Computed values

Q: What does the study of adsorption in HSE06 (starting from r²SCAN's structures) give for a (010)-oriented surface of Rb₂NiAs₂ [Cmcm] (slab: large)?
A: The HSE06 adsorption energy of CO is -0.30 eV.

Task: estimate the the study of adsorption in HSE06 (starting from r²SCAN+rVV10's structures) result for the (110) surface of AuAlTe2 [I-42d] (slab: large).
Answer: HSE06 adsorption energy of CO -0.18 eV

Task: estimate the the study of adsorption in HSE06 (starting from r²SCAN+rVV10's structures) result for a (0001)-oriented surface of ReCl₃ [R3̄m].
Answer: HSE06 adsorption energy of CO 0.00 eV

Task: estimate the the study of adsorption in HSE06 (starting from r²SCAN+rVV10's structures) result for the (010) surface of BeGa2Se4 [Pmn21].
Answer: HSE06 adsorption energy of CO -0.49 eV

Q: What does the study of adsorption in HSE06 (starting from r²SCAN's structures) give for a (101̄1)-oriented surface of LiBaP [P6₃/mmc] (slab: large)?
A: The HSE06 adsorption energy of CO is -0.81 eV.

Task: estimate the the study of adsorption in HSE06 (starting from r²SCAN+rVV10's structures) result for a (010)-oriented surface of Ba₂Sr₂Sn₃O₁₀ [Cmce] (slab: large).
Answer: HSE06 adsorption energy of CO -0.63 eV

Task: estimate the the study of adsorption in HSE06 (starting from r²SCAN+rVV10's structures) result for a (102)-oriented surface of HgAl₂S₄ [P4̄2c] (slab: large).
Answer: HSE06 adsorption energy of CO -0.66 eV

Task: estimate the the study of adsorption in HSE06 (starting from r²SCAN+D3's structures) result for a (121)-oriented surface of Li₂ZrSnS₄ [P2/c] (slab: large).
Answer: HSE06 adsorption energy of CO -0.46 eV

Q: What does the study of adsorption in HSE06 (starting from r²SCAN's structures) give for a (110)-oriented surface of Mg₂MnO₄ [P4₁22] (slab: large)?
A: The HSE06 adsorption energy of CO is -0.25 eV.

Q: What does the study of adsorption in HSE06 (starting from r²SCAN+rVV10's structures) give for the (001) surface of Na4CuSc2In3ZrS12 [P2/m]?
A: The HSE06 adsorption energy of CO is 0.00 eV.

Q: What does the study of adsorption in HSE06 (starting from r²SCAN's structures) give for a (110)-oriented surface of chalcopyrite CuBS₂ (slab: large)?
A: The HSE06 adsorption energy of CO is -0.51 eV.

Q: What does the study of adsorption in HSE06 (starting from r²SCAN+rVV10's structures) give for the (100) surface of NiPSe [Pbcn] (slab: large)?
A: The HSE06 adsorption energy of CO is 0.03 eV.

Q: What does the study of adsorption in HSE06 (starting from r²SCAN+rVV10's structures) give for a (110)-oriented surface of SiSe₂ [I4̄2d] (slab: large)?
A: The HSE06 adsorption energy of CO is -0.22 eV.

Task: estimate the the study of adsorption in HSE06 (starting from r²SCAN's structures) result for a (112̄0)-oriented surface of MnGa₂O₄ [R3̄].
Answer: HSE06 adsorption energy of CO -0.22 eV

Q: What does the study of adsorption in HSE06 (starting from r²SCAN's structures) give for a (001)-oriented surface of CsPrPdO₃ [C2/m]?
A: The HSE06 adsorption energy of CO is -0.14 eV.

Q: What does the study of adsorption in HSE06 (starting from r²SCAN's structures) give for a (100)-oriented surface of Cs₈NiPt₃As₈ [C2/m] (slab: large)?
A: The HSE06 adsorption energy of CO is -0.52 eV.

Q: What does the study of adsorption in HSE06 (starting from r²SCAN's structures) give for a (001)-oriented surface of AgTiTaO₅ [C2/m] (slab: large)?
A: The HSE06 adsorption energy of CO is -0.23 eV.

Q: What does the study of adsorption in HSE06 (starting from r²SCAN's structures) give for a (100)-oriented surface of LiBaAgSiO₄ [I4̄] (slab: large)?
A: The HSE06 adsorption energy of CO is -0.97 eV.

Q: What does the study of adsorption in HSE06 (starting from r²SCAN's structures) give for a (110)-oriented surface of BeZnP₄ [P4₃]?
A: The HSE06 adsorption energy of CO is -0.74 eV.

Task: estimate the the study of adsorption in HSE06 (starting from r²SCAN's structures) result for a (101)-oriented surface of rutile-type PdF₂ (slab: large).
Answer: HSE06 adsorption energy of CO -0.80 eV

Task: estimate the the study of adsorption in HSE06 (starting from r²SCAN's structures) result for the (100) surface of Ni3Pd2Si5 [P21/c].
Answer: HSE06 adsorption energy of CO -0.41 eV

Q: What does the study of adsorption in HSE06 (starting from r²SCAN's structures) give for a (001)-oriented surface of Ba₃In₂O₆ [I4/mmm]?
A: The HSE06 adsorption energy of CO is -0.34 eV.

Task: estimate the the study of adsorption in HSE06 (starting from r²SCAN's structures) result for the (103) surface of Pd2SeI2 [I41/amd] (slab: large).
Answer: HSE06 adsorption energy of CO -1.25 eV

Q: What does the study of adsorption in HSE06 (starting from r²SCAN's structures) give for a (010)-oriented surface of Li₅CuCo₃Si₃O₁₂ [Pc]?
A: The HSE06 adsorption energy of CO is -1.11 eV, the HSE06 adsorption energy of H₂O is -0.67 eV and the ΔE_ad(CO) − ΔE_ad(H₂O) from hybrid DFT (HSE06) is -0.44 eV.